- polar o-ZrO2 with 6.25% of the cations replaced by Er and 1.56% of the O sites left vacant as compensation, (111) film, 0% biaxial strain, one Zr30Er2O63 SQS: r2SCAN+rVV10 cell volume normalised by the number of cation sites 34.24 Å3, mean polar displacement of the anions from their fluorite sites 0.269 Å, σ∥ (mean in-plane stress, tensile positive) 0.1 GPa
- cubic BAs (F-43m), P on As's site, neutral, 1e20 defects/cm³: HSE06 (partly with r2SCAN force constants) + T-matrix and Boltzmann transport (remark: the same calculation in r2SCAN missed its lab check) κL at 200 K 377 W m-1 K-1, κL at 400 K 230 W m-1 K-1, κL at 600 K 178 W m-1 K-1